Calculated properties

Crystal & Space group & Case & Theory & Remark & Result \\
\hline
Ga$_2$Co$_3$Mn(010) surface & Cmmm & 5.9 Å thick & HSE06 & - & computed band gap E$_g$ 0.0 eV \\
AlCuCa(100) surface & I4/mmm & 4.3 Å thick & HSE06 & doubtful: it includes the strain energy of another functional's geometry & γ$_{surf}$ 1.0 J/m2 \\